Calculated properties

According to r2SCAN+U, Y3Fe2Al3O12 garnet has an electron occupation of the 4d subshell per yttrium atom of 1.1, an occupied Y 4d band center relative to the valence band maximum of -2.91 eV, an electron occupation of the 3d subshell per iron atom of 5.6, an occupied Fe 3d band center relative to the valence band maximum of -5.47 eV, an electron occupation of the 3p subshell per aluminum atom of 0.7 and an occupied Al 3p band center relative to the valence band maximum of -3.38 eV.

According to r²SCAN, Ru2MoGe (P4/mmm) has an electron occupation of the 4d subshell per ruthenium atom of 7.4, a band center ε_4d − E_F of occupied Ru states of -2.88 eV, an electron occupation of the 4d subshell per molybdenum atom of 5.0, a band center ε_4d − E_F of occupied Mo states of -2.67 eV, an electron occupation of the 4s subshell per germanium atom of 1.2 and a band center ε_4s − E_F of occupied Ge states of -10.23 eV.

According to r²SCAN, Sr3LuIrO6 (R-3c) has an electron occupation of the 2p subshell per oxygen atom of 5.1 and an occupied O 2p band center relative to the valence band maximum of -3.66 eV.

According to r²SCAN, ScMn3Ni8 (P3m1) has an electron occupation of the 3d subshell per scandium atom of 2.0, a band center ε_3d − E_F of occupied Sc states of -2.57 eV, an electron occupation of the 3d subshell per manganese atom of 5.6, a band center ε_3d − E_F of occupied Mn states of -2.95 eV, an electron occupation of the 3d subshell per nickel atom of 8.9 and a band center ε_3d − E_F of occupied Ni states of -2.22 eV.

According to r²SCAN, CaMgPd2Ga2 (P-3m1) has an electron occupation of the 4d subshell per palladium atom of 9.4, a band center ε_4d − E_F of occupied Pd states of -3.37 eV, an electron occupation of the 4s subshell per gallium atom of 1.4, a band center ε_4s − E_F of occupied Ga states of -6.37 eV, an electron occupation of the 4p subshell per gallium atom of 2.6 and a band center ε_4p − E_F of occupied Ga states of -2.54 eV.

At the r²SCAN level, Fe3Ge2 (P-6m2) shows an electron occupation of the 3d subshell per iron atom of 6.8, a band center ε_3d − E_F of occupied Fe states of -2.78 eV, an electron occupation of the 4s subshell per germanium atom of 1.5, a band center ε_4s − E_F of occupied Ge states of -9.42 eV, an electron occupation of the 4p subshell per germanium atom of 3.1 and a band center ε_4p − E_F of occupied Ge states of -3.92 eV.

According to r²SCAN, CsGaCr2O8 (P-3m1) has an electron occupation of the 5p subshell per cesium atom of 5.9, an occupied Cs 5p band center relative to the valence band maximum of -5.51 eV, an electron occupation of the 4s subshell per gallium atom of 0.4, an occupied Ga 4s band center relative to the valence band maximum of -6.62 eV, an electron occupation of the 4p subshell per gallium atom of 0.7 and an occupied Ga 4p band center relative to the valence band maximum of -4.59 eV.

At the r2SCAN+rVV10 level, C17H11FN4O3S2 (P-1) shows an electron occupation of the 2p subshell per nitrogen atom of 3.0, an occupied N 2p band center relative to the valence band maximum of -5.37 eV, an electron occupation of the 3p subshell per sulfur atom of 3.9, an occupied S 3p band center relative to the valence band maximum of -3.10 eV, an electron occupation of the 2p subshell per fluorine atom of 5.2 and an occupied F 2p band center relative to the valence band maximum of -5.76 eV.

According to r²SCAN, Li2EuGeSe4 (I-42m) has an electron occupation of the 4p subshell per selenium atom of 4.7 and an occupied Se 4p band center relative to the valence band maximum of -3.51 eV.

According to r2SCAN+rVV10, Tl4Nb2O7 (P-3m1) has an electron occupation of the 6s subshell per thallium atom of 1.7, an occupied Tl 6s band center relative to the valence band maximum of -3.08 eV, an electron occupation of the 6p subshell per thallium atom of 0.7, an occupied Tl 6p band center relative to the valence band maximum of -2.84 eV, an electron occupation of the 4d subshell per niobium atom of 2.7 and an occupied Nb 4d band center relative to the valence band maximum of -3.83 eV.

At the r²SCAN level, MnFeRu4Ga2 (P4/mmm) shows an electron occupation of the 3d subshell per manganese atom of 5.5, a band center ε_3d − E_F of occupied Mn states of -2.73 eV, an electron occupation of the 3d subshell per iron atom of 6.4, a band center ε_3d − E_F of occupied Fe states of -3.63 eV, an electron occupation of the 4d subshell per ruthenium atom of 7.4 and a band center ε_4d − E_F of occupied Ru states of -2.52 eV.

At the r2SCAN+rVV10 level, C18H24K2O8S2 (P-1) shows an electron occupation of the 3p subshell per potassium atom of 6.0, an occupied K 3p band center relative to the valence band maximum of -10.88 eV, an electron occupation of the 1s subshell per hydrogen atom of 0.7, an occupied H 1s band center relative to the valence band maximum of -4.89 eV, an electron occupation of the 2p subshell per carbon atom of 3.0 and an occupied C 2p band center relative to the valence band maximum of -4.10 eV.

At the r²SCAN level, Ba3AgTa2O9 (C2/m) shows an electron occupation of the 2p subshell per oxygen atom of 5.1 and an occupied O 2p band center relative to the valence band maximum of -2.70 eV.

According to r2SCAN+U, CuRuTaO6 (Pc) has an electron occupation of the 3d subshell per copper atom of 9.1, an occupied Cu 3d band center relative to the valence band maximum of -3.67 eV, an electron occupation of the 4d subshell per ruthenium atom of 5.5, an occupied Ru 4d band center relative to the valence band maximum of -4.16 eV, an electron occupation of the 5d subshell per tantalum atom of 2.3 and an occupied Ta 5d band center relative to the valence band maximum of -4.41 eV.

According to r²SCAN, TiRh5Zn2 (I4/mmm) has an electron occupation of the 3d subshell per titanium atom of 2.7, a band center ε_3d − E_F of occupied Ti states of -2.45 eV, an electron occupation of the 4d subshell per rhodium atom of 8.4, a band center ε_4d − E_F of occupied Rh states of -2.63 eV, an electron occupation of the 3d subshell per zinc atom of 10 and a band center ε_3d − E_F of occupied Zn states of -7.10 eV.

According to r²SCAN, Y5Au4Ga (P4/mmm) has an electron occupation of the 4p subshell per gallium atom of 2.4 and a band center ε_4p − E_F of occupied Ga states of -2.03 eV.

At the r²SCAN level, La2Pd3AlGe4 (P-4m2) shows an electron occupation of the 3p subshell per aluminum atom of 2.0, a band center ε_3p − E_F of occupied Al states of -4.22 eV, an electron occupation of the 4s subshell per germanium atom of 1.4, a band center ε_4s − E_F of occupied Ge states of -8.85 eV, an electron occupation of the 4p subshell per germanium atom of 2.8 and a band center ε_4p − E_F of occupied Ge states of -3.23 eV.

At the r²SCAN level, V2Mo6Al (C2/m) shows an electron occupation of the 3d subshell per vanadium atom of 3.8, a band center ε_3d − E_F of occupied V states of -1.62 eV, an electron occupation of the 4d subshell per molybdenum atom of 5.3, a band center ε_4d − E_F of occupied Mo states of -2.53 eV, an electron occupation of the 3p subshell per aluminum atom of 2.3 and a band center ε_3p − E_F of occupied Al states of -3.05 eV.

According to r²SCAN, Rb2HgAcF8 (P-1) has an electron occupation of the 5f subshell per actinium atom of 0.4, an occupied Ac 5f band center relative to the valence band maximum of -1.47 eV, an electron occupation of the 2p subshell per fluorine atom of 5.6 and an occupied F 2p band center relative to the valence band maximum of -1.56 eV.

At the r²SCAN level, LaTiVO6 (P3) shows an electron occupation of the 5d subshell per lanthanum atom of 1.0, an occupied La 5d band center relative to the valence band maximum of -2.59 eV, an electron occupation of the 4f subshell per lanthanum atom of 0.2, an occupied La 4f band center relative to the valence band maximum of -1.47 eV, an electron occupation of the 3d subshell per titanium atom of 2.0 and an occupied Ti 3d band center relative to the valence band maximum of -2.61 eV.

According to r2SCAN+U+rVV10, CsTi2Cl7 (P21/m) has an electron occupation of the 5p subshell per cesium atom of 6.0, an occupied Cs 5p band center relative to the valence band maximum of -7.19 eV, an electron occupation of the 3d subshell per titanium atom of 2.4, an occupied Ti 3d band center relative to the valence band maximum of -2.38 eV, an electron occupation of the 3p subshell per chlorine atom of 5.5 and an occupied Cl 3p band center relative to the valence band maximum of -2.99 eV.

According to r²SCAN, LaCO (C2/m) has an electron occupation of the 5d subshell per lanthanum atom of 1.2, an occupied La 5d band center relative to the valence band maximum of -1.91 eV, an electron occupation of the 4f subshell per lanthanum atom of 0.2, an occupied La 4f band center relative to the valence band maximum of -1.14 eV, an electron occupation of the 2p subshell per carbon atom of 2.8 and an occupied C 2p band center relative to the valence band maximum of -1.30 eV.

At the r²SCAN level, RhPt12Ga3 (P4/mmm) shows an electron occupation of the 4p subshell per gallium atom of 2.1 and a band center ε_4p − E_F of occupied Ga states of -5.08 eV.

At the r²SCAN level, LaNi2Cu (R3m) shows an electron occupation of the 5d subshell per lanthanum atom of 2.3, a band center ε_5d − E_F of occupied La states of -2.53 eV, an electron occupation of the 4f subshell per lanthanum atom of 0.2, a band center ε_4f − E_F of occupied La states of -1.98 eV, an electron occupation of the 3d subshell per nickel atom of 8.9 and a band center ε_3d − E_F of occupied Ni states of -1.75 eV.

According to r²SCAN, Sr2Ag3InSn4 (P-4m2) has an electron occupation of the 4d subshell per silver atom of 9.8, a band center ε_4d − E_F of occupied Ag states of -5.21 eV, an electron occupation of the 5s subshell per indium atom of 1.1, a band center ε_5s − E_F of occupied In states of -6.31 eV, an electron occupation of the 5p subshell per indium atom of 2.2 and a band center ε_5p − E_F of occupied In states of -3.76 eV.

According to r2SCAN+rVV10, La4RuBi2 (I4/mmm) has an electron occupation of the 6s subshell per bismuth atom of 1.6, a band center ε_6s − E_F of occupied Bi states of -10.87 eV, an electron occupation of the 6p subshell per bismuth atom of 3.8 and a band center ε_6p − E_F of occupied Bi states of -2.40 eV.

At the r²SCAN level, CuScSnSe3 (Pnma) shows an electron occupation of the 3d subshell per copper atom of 9.7, an occupied Cu 3d band center relative to the valence band maximum of -1.99 eV, an electron occupation of the 3d subshell per scandium atom of 1.7, an electron occupation of the 5s subshell per tin atom of 1.9, an occupied Sn 5s band center relative to the valence band maximum of -5.69 eV and an electron occupation of the 5p subshell per tin atom of 1.7.

According to r²SCAN, NaSrFe4As4 (Cmmm) has an electron occupation of the 3d subshell per iron atom of 6.7, a band center ε_3d − E_F of occupied Fe states of -3.32 eV, an electron occupation of the 4s subshell per arsenic atom of 1.7, a band center ε_4s − E_F of occupied As states of -11.56 eV, an electron occupation of the 4p subshell per arsenic atom of 4.2 and a band center ε_4p − E_F of occupied As states of -3.51 eV.

At the r²SCAN level, Sc6AlAs2 (P-62m) shows an electron occupation of the 4p subshell per arsenic atom of 4.1 and a band center ε_4p − E_F of occupied As states of -3.68 eV.

According to r²SCAN, Fe2Ni3Rh (Cmmm) has an electron occupation of the 3d subshell per iron atom of 6.6, a band center ε_3d − E_F of occupied Fe states of -3.45 eV, an electron occupation of the 3d subshell per nickel atom of 8.8, a band center ε_3d − E_F of occupied Ni states of -2.36 eV, an electron occupation of the 4d subshell per rhodium atom of 8.4 and a band center ε_4d − E_F of occupied Rh states of -3.13 eV.

According to r²SCAN, Y11Rh4Zn9 (Cmmm) has an electron occupation of the 4d subshell per yttrium atom of 2.4, a band center ε_4d − E_F of occupied Y states of -1.93 eV, an electron occupation of the 4d subshell per rhodium atom of 8.5, a band center ε_4d − E_F of occupied Rh states of -2.52 eV, an electron occupation of the 3d subshell per zinc atom of 9.9 and a band center ε_3d − E_F of occupied Zn states of -7.17 eV.

At the r²SCAN level, NpPuN3 (C2/m) shows an electron occupation of the 6d subshell per neptunium atom of 1.8, a band center ε_6d − E_F of occupied Np states of -3.93 eV, an electron occupation of the 5f subshell per neptunium atom of 3.7, a band center ε_5f − E_F of occupied Np states of -1.70 eV, an electron occupation of the 6d subshell per plutonium atom of 1.6 and a band center ε_6d − E_F of occupied Pu states of -3.47 eV.